Σ33 (714)[11-2] symmetric tilt grain boundary in bcc Ta; r2SCAN; minimum Ta–Ta separation: 2.62 angstrom